{"compound": "PtNiZn3", "space_group": "C2/c", "system": "(110) face, slab thickness = 8.2 Å", "method": "DFT-LDA", "remark": "doubtful: it includes the strain energy of another functional's geometry", "surface energy [J m⁻²]": 1.69}
{"compound": "LaCo2Zn5", "space_group": "Immm", "system": "neutral La vacancy, 32-atom cell, from the pure elements", "method": "HSE06 hybrid DFT", "remark": "doubtful: it includes the strain energy of another functional's geometry", "ΔEf [eV]": 4.54}
{"compound": "La2CuSi", "space_group": "R3m", "system": "neutral point defect V_Si, calculated in a cell of 32 atoms", "method": "HISS", "density of electronic states g(E) within roughly 0.4 eV on either side of the Fermi level [states/eV per atom]": 0.666}
{"compound": "Ga3Al2As3PSb", "space_group": "C2", "method": "HSE06 hybrid DFT", "average distance from P to its 4 nearest neighbors [angstrom]": 2.402, "average distance from As to its 4 nearest neighbors [angstrom]": 2.469}